Formula & System & Functional & Remark & Molecular adsorption energy (negative if bound) [eV] \\
\hline
methylated a-SiO$_{2}$ (SiOCH model) with 2.8 Si-CH$_{3}$ and 1.4 OH per nm² & HfCl4 adsorbed on a full inhibitor layer of bis(dimethylamino)dimethylsilane (bound by SiMe2(NMe2)2 + H* → SiC4H12N* + C2H7N; 0.7 per nm²), lateral cell area: 1.45 nm² & optB88-vdW//r2SCAN+rVV10 & not checked against measurements; one patch of a glass that a learned potential made; the slab may have a lower form & -0.65 \\